Computed values

At the GGA-PBEsol level, a rutile TiO$_2$ supercell (8 formula units) containing 2 oxygen vacancies and 4 Al substituting for Ti (lowest arrangement found, stress-free, space group P1, the ideal rutile cell's axes a ≤ b) (remark: not checked against measurements; the rutile cell is probably only metastable) shows a length of lattice vector a of 4.494 Å, a length of lattice vector b of 4.522 Å, a cell length c of 2.938 Å, a V/f.u. of 29.85 Å3 and a max. cell-angle deviation from 90° of 0.6 degrees.

According to ωB97X-D3(BJ), the gas-phase ligand exchange IrCl3 + Si2H6 → IrHCl2 + SiH3SiH2Cl has a d(Ir–H) of the new bond in the first product of 1.54 Å, a MBO(Ir–H) for the new bond in the first product of 0.98, a Hirshfeld stockholder charge on the first product's iridium atom of 0.21 e, a newly formed Si–Cl bond distance in product 2 of 2.06 Å, a Mayer bond order (MBO) of the newly formed Si–Cl bond in the second product of 1.11 and a Hirshfeld partial charge on Si at the reaction center of the second product of 0.25 e.

According to LAK on r2SCAN geometries, a Ga atom (bonded to 5 O; 3.78 Å from the defect) at an O vacancy holding two H (charge +2; as one H on metal and a hydroxyl; the missing O was bonded to 2 In and 1 Ga; nearest metals Ga at 1.8 Å, In at 2.1 Å, In at 3.0 Å, Ga at 3.7 Å and Ga at 3.7 Å) in InGaZnO$_4$ (amorphous) (remark: such values missed their lab check; a learned potential made the glass) has a ⁷¹Ga C_Q of 16.4 MHz.

According to DFT-LDA, an α-In2Se3-type monolayer of In2Se3 (at -4% biaxial strain, uniform polarization reversal at fixed lattice) (remark: not checked against measurements) has a switching barrier of 11.63 meV per 5-atom cell.